First-principles data

When the reaction Mo(CO)3* → Mo(CO)2* + CO* on Si-terminated hexagonal MoSi2(10-11) is calculated with RPBE//rev-vdW-DF2 (remark: this method puts whole depositions too far uphill; the surface itself rearranges), the reaction energy (each species adsorbed separately) is 0.74 eV. When a single Mo adatom on the Cu(111) surface whose outermost layer is one-quarter Sn is calculated with PBEsol (remark: not checked against measurements; functionals disagree on its spin; the added element's arrangement is assumed), the hopping diffusion barrier in the easiest direction is 0.442 eV. When oxygen vacancy with incorporated nitrogen near the interface between amorphous Al2O3 and the amorphous InGaZnO4 beneath it (within non-crystalline InGaZnO4, 2.5 Å from interface no. 2) is calculated with HISS (remark: one site in one model; a nearby site is lower; a lower state of another sort isn't counted; a lower structure may be missing; includes a wider rearrangement of the stack; an unsure charge correction; not checked against measurements), the binding energy (positive if bound) relative to a free N atom (Fermi level at the VBM of amorphous InGaZnO4) is 5.85 eV and the binding energy (positive if bound) relative to a free N atom (Fermi level at mid-gap of amorphous InGaZnO4) is 4.07 eV. We ran ωB97X-D3(BJ) on the reactant complex of the gas-phase reaction MoO2Br2 + cyclo[OSiH2OSiH2] → MoO2(OSiH2OSiH2Br)Br (singlet; second reactant: a molecular model of a siloxane ring of two Si; surface modeled: silica) and found that its Mo-Br distance (bond that the reaction breaks) is 2.50 Å, its Mo-Br Mayer bond order (bond that the reaction breaks) is 0.86, its Si-O distance (bond that the reaction breaks) is 1.73 Å, its Si-O Mayer bond order (bond that the reaction breaks) is 0.79, its Mo-O distance (bond that the reaction forms) is 2.16 Å and its Mo-O Mayer bond order (bond that the reaction forms) is 0.28. We ran LDA on r2SCAN+rVV10 geometries on a free-standing HfO2 slab (parent phase: polar orthorhombic Pca21, orientation: (111), cation layers: 5) (polarization along c, NH3 adsorbed on both sides, 3 per side per 45 Å² surface cell) (remark: not checked against measurements; includes the effect of the field from its faces' net charge) and found that its excess energy per surface area (mean of both faces, relative to the crystal and free NH3 at 0 K) is 0.177 J/m², its energy relative to the bulk monoclinic (P21/c) phase and free NH3 at 0 K is 98.1 meV per cation and its energy change from the bare film (per NH3 taken up, negative if favorable) is -1.394 eV. When the N dopant at the O site of amorphous In-Zn-O with cation ratio In:Zn = 5:1 (at an O site with original In–O bond lengths of 2.08, 2.13, 2.17 and 2.27 Å) is calculated with DD-PBE0 (remark: a learned potential made the glass; not checked against measurements, and a related check on crystals missed; one site in one model), the reaction energy of filling the O vacancy (negative if favourable) (from ½N2, charge 0 when empty and -1 when filled, Fermi level at the conduction band minimum) is 0.67 eV and the reaction energy of filling the O vacancy (negative if favourable) (from ½N2, charge +2 when empty and -1 when filled, Fermi level at the conduction band minimum) is 0.94 eV. We ran r2SCAN+rVV10 on RuO4 adsorbed on a full inhibitor layer of butanethiol (bound by BuSH → C4H9S* + ½ H2; 5.6 per nm²) on clean TiN(100) (simulation cell cross-section 1.78 nm²) (remark: the reference layer relaxed to a lower form) and found that its shortest distance from the molecule's O to an inhibitor's H is 2.31 Å, its height of the precursor's Ru above the undisturbed layer's top heavy atom is 2.4 Å and its net Bader charge of the adsorbed molecule is -0.39 e. We ran transition-state theory on r2SCAN+rVV10 on the reaction Hf(OiPr)4 → Hf(OiPr)3* + OiPr* (Hf(OiPr)4 = tetraisopropoxohafnium) at a full inhibitor layer of acetic acid (bound by AcOH → C2H3O2* + ½ H2; 7.4 per nm²) on W(110) (clean surface) (A = 1.48 nm², P = 10 Pa) (remark: not checked against measurements; from a constrained structure, not a true saddle; with estimated vibrations) and found that its log10 of the prefactor of the reaction from the adsorbed state in s⁻¹ (250 °C) is 10.3 and its log10 of the rate constant of the reaction from the adsorbed state in s⁻¹ (250 °C) is -75.0. We ran PBE0-D3(BJ) on gaseous PtF4 (remark: spin-orbit coupling is treated only roughly) and found that its shortest Pt-F distance (centre to ligand) is 1.811 Å, its longest Pt-F distance (centre to ligand) is 1.865 Å, its intrinsic atomic orbital charge on the central Pt is 1.81 e and its Bader charge on the central Pt is 1.94 e. When CoSi2 (cobalt silicide) [Fm-3m, cubic] (fluorite-type structure, under a constant hydrostatic pressure of 8 GPa, in shear on (001) along [110], other stresses relaxed, stress and strain counted from the hydrostatic state) is calculated with r2SCAN (remark: past the first instability in r2SCAN), the strain enthalpy (at 14% shear strain) is 72.1 meV/atom, the strain enthalpy (at 15.8% shear strain) is 87.8 meV/atom, the strain enthalpy (at 16.6% shear strain) is 95.8 meV/atom, the strain enthalpy (at 17.5% shear strain) is 104.2 meV/atom, the strain enthalpy (at 21% shear strain) is 146.2 meV/atom and the strain enthalpy (at 24.5% shear strain) is 200.0 meV/atom. We ran rev-vdW-DF2 on BHF* on Pt(111) (remark: this method missed its lab check) and found that its formation energy (against BH3(g), HF(g) and H2(g)) is -2.58 eV. When an Al atom (bonded to 3 C, and to O of the surface) of intact adsorbed AlEt3 on OH-terminated 4H-SiC(0001) (one OH per surface Si atom) (surface concentration Γ = 1.02 nm⁻²) is calculated with r2SCAN on r2SCAN+rVV10 geometries (remark: an idealized termination), the Bader charge of Al (ground state) is 2.29 e, the Bader charge of Al (with the core hole, counting its charge) is 2.31 e and the adsorbate's gain of Bader electrons with the core hole (which overstates the charge transfer) is 0.14. When the reaction SiH2OC(CH3)(CHC(CH3)(O))* → acac* + SiH2* on Sc/Si-terminated ScSi(010) (axes c < a < b) (acac: acetylacetonate) is calculated with RPBE//rev-vdW-DF2 (remark: the program warned about an electronic state), the activation barrier from the adsorbed reactant is 0.33 eV. When an In atom (with a share of the trapped electrons; neighbours O at 2.06, 2.24 and 2.29 Å; H at 2.13 Å; nearest metal In at 2.75 Å; 1.7 Å from the defect) at an O vacancy holding one H (charge -1; as H on metal; the missing O was bonded to 3 In; nearest metals In at 1.7 Å, In at 2.1 Å, In at 2.3 Å, Ga at 3.0 Å and Zn at 3.1 Å) in amorphous In-Ga-Zn oxide (In:Ga:Zn = 4:2:3) is calculated with r2SCAN (remark: a learned potential made the glass; it may ionize in a larger cell; metals trap two of the electrons, and in HSE06 such forms are almost never as stable as charge +1), the gain of s electrons in the atom's sphere (relative to the same atom without the defect) is 0.15. When a Zn atom (bonded to 4 O at 1.88 to 2.05 Å) in amorphous In-Ga-Zn oxide (In:Ga:Zn = 1:3:2) (defect-free, quenched sample 4) is calculated with LAK on r2SCAN geometries (remark: such values missed their lab check; a learned potential made the glass), the quadrupole coupling C_Q of ⁶⁷Zn is -21.2 MHz. We ran r2SCAN+rVV10 on the etch step *NiBr + *Br → NiBr2(g) (the Ni is an adatom, and takes Br from the terrace) on (110) NiAl with 1.1 Br nm⁻² on its terrace (0.92 nm^2 surface supercell) and found that its Bader charge of the reacting Al atom at the transition state is 1.76 e and its Bader charge of the reacting Br atom at the transition state is -0.65 e. We ran binary-encounter-Bethe (BEB) theory on Hartree-Fock orbitals with an ωB97M-V threshold on gaseous SeH(iPr) (name: hydrido(isopropyl)selenium) (remark: not checked against measurements) and found that its electron-impact ionization rate coefficient (Maxwellian electrons, kT = 2 eV) is 5e-16 m³/s, its electron-impact ionization rate coefficient (Maxwellian electrons, kT = 3 eV) is 3.4e-15 m³/s, its electron-impact ionization rate coefficient (Maxwellian electrons, kT = 5 eV) is 2e-14 m³/s and its electron-impact ionization rate coefficient (Maxwellian electrons, kT = 10 eV) is 9.4e-14 m³/s. When an O atom (bonded to 2 In, 1 Ga and 1 Zn at 1.98 to 2.15 Å) in amorphous In-Ga-Zn-O (In:Ga:Zn = 4:1:1) (pristine structure from quench run 4) is calculated with r2SCAN with semicore states (remark: such values missed their lab check; a learned potential made the glass), the quadrupole coupling C_Q of ¹⁷O is -2.81 MHz. We ran r2SCAN+rVV10//rev-vdW-DF2 on the reaction cyclo[C(CH2CH3)(O)CHCCHCH]* + O* → cyclo[C(CH2CH3)(O)CCCHCH]* + OH* on Rh(211) (remark: not checked against measurements; the slab's lower magnetic state isn't used) and found that its reaction energy (each species adsorbed separately) is -0.39 eV. When InGaZnO4 (R3m) doped with tin to 7.7×10²⁰ atoms/cm³ (6.25% of the indium sites) (Ga/Zn layer-ordered crystal, periodic neutral dopants, pristine r2SCAN cell, no SOC) is calculated with r2SCAN (remark: the same calculation in HSE06 missed its lab check), the rise of the absorption edge (undoped host with as many electrons in rigid bands) is 1.005 eV, the optical effective mass (undoped host with as many electrons in rigid bands) is 0.391 m_e and the unscreened plasma energy (undoped host with as many electrons in rigid bands) is 1.64 eV. When Y on Li's site in ferroelectric LiNbO3 [R3c] (with the pure elements as reservoirs) is calculated with HSE06 (remark: a hybrid suits this metal reservoir poorly; not checked against measurements), the formation energy with Fermi level in mid gap is -4.76 eV, the most stable charge with Fermi level in mid gap is 2 e, the formation energy with Fermi level at valence band top (charge +2) is -9.99 eV and the formation energy with Fermi level at valence band top (charge +1) is -5.45 eV. We ran r2SCAN+rVV10 on m-ZrO2 (space group P21/c) with substitutional Nb at 12.5% of cation sites and N at 6.25% of anion sites (zero stress, one Zr28Nb4O60N4 special quasirandom structure (SQS)) and found that its mean static permittivity (at fixed strain) is 22.0, its lowest principal static permittivity (at fixed strain) is 17.2, its middle principal static permittivity (at fixed strain) is 23.7 and its highest principal static permittivity (at fixed strain) is 25.1. We ran scalar-relativistic r2SCAN on a free pair of neutral magnesium and hafnium atoms (lowest electronic state identified) and found that its energy of the next electron configuration found above the lowest (0.3 Å apart) is 0.06 eV, its energy of the next electron configuration found above the lowest (0.35 Å apart) is 0.43 eV, its energy of the next electron configuration found above the lowest (0.4 Å apart) is 0.58 eV, its energy of the next electron configuration found above the lowest (0.45 Å apart) is 0.43 eV, its energy of the next electron configuration found above the lowest (0.5 Å apart) is 0.35 eV and its energy of the next electron configuration found above the lowest (0.6 Å apart) is 0.26 eV. We ran PBEsol on HSE06 geometries on Li at the Zn position (Li(Zn)) in InGaZnO4 (indium gallium zinc oxide) [P2/m, monoclinic] (Ga and Zn ordered in rows, charge +1, spin 1, about C1 symmetry, nucleus: Ga with 5 O at 1.87 to 2.13 Å, 1.91 Å from the atom with the most spin) and found that its quadrupole coupling eQVzz/h of ⁶⁹Ga is -10.1 MHz and its net spin on the atom (in its Voronoi cell) is -0.007 electrons.